We ran AM05 on In₆N₃PAs₂ in P31m, trigonal and found that its calculated band-gap energy is 0.00 eV. We ran vdW-DF on SrPbFeTaO₆ in F4̄3m, cubic (remark: not the ground state) and found that its maximum site-projected spin moment is 4.041 μB. We ran PBEsol on Cs2HgClBr3 in Immm and found that its atomic volume is 37.3 A^3/atom. When KLiMgTe₂ in I4̄m2, tetragonal is calculated with SCAN+rVV10, the ΔHf is -1.15 eV/atom. We ran PBEsol on RbLaHgBr₆ in P312, trigonal (under 1 GPa pressure) (remark: without LO-TO splitting) and found that its highest optical phonon frequency at Γ is 171 cm⁻¹. We ran HISS on Mg₃ZnGe₈ in R3̄m, rhombohedral and found that its atomic volume is 20.5 A^3/atom. When PtCo₂Cu₃ in P6̄m2, hexagonal is calculated with rSCAN (remark: doubtful: it includes the strain energy of another functional's geometry), the ΔHf is 0.08 eV/atom. When NbRhAl₂ in P4/mmm, tetragonal is calculated with r2SCAN, the DOS within ~0.2 eV of EF is 0.360 states/eV per atom, the orientationally averaged unscreened plasma frequency is 4.815 eV, the ħω_p,ab is 5.005 eV, the bare c-axis plasma frequency ωp,c is 4.409 eV, the bulk resistivity × MFP, directional mean is 14.14 10⁻¹⁶ Ω m² and the basal-plane ρλ is 12.83 10⁻¹⁶ Ω m². When ZnCdHg3STe4 in Cm is calculated with BLYP, the atomic volume is 35.7 A^3/atom. We ran MACE-MPA-0 (machine-learned potential) on NbOs3 in Pm-3m (remark: without LO-TO splitting) and found that its highest optical phonon frequency at Γ is 147 cm⁻¹. We ran LDA on BiAlO₂S in P4mm, tetragonal and found that its atomic volume is 15.0 A^3/atom. When K₂OsO₂BrCl₃ in Fmm2, orthorhombic is calculated with HSE06, the mean shortest distance from Br to any other atom is 2.556 Å. We ran r2SCAN on Al₄C₂SSe in I4̄, tetragonal (remark: without LO-TO splitting) and found that its highest optical phonon frequency at Γ is 760 cm⁻¹. When RbCsNa₂SeS in Imm2, orthorhombic is calculated with r2SCAN (remark: without LO-TO splitting), the highest optical phonon frequency at Γ is 218 cm⁻¹. We ran PBEsol on Cs₂SnSe₃ in Cmcm, orthorhombic and found that its effective mass of electrons is 0.70 m_e. We ran PBEsol on Sr5MgO6 in C2/m and found that its ΔHf is -2.70 eV/atom.